First-principles data

## thortveitite-type manganese pyrovanadate
PBEsol+U results
remark: without LO-TO splitting
highest phonon wavenumber at q = 0 (without LO–TO splitting): 820 1/cm